First-principles data

| Compound | Symmetry | Functional | Mean atomic volume [Å³/atom] |
|---|---|---|---|
| zirconium disulfide | R-3m | optB86b-vdW | 22.7 |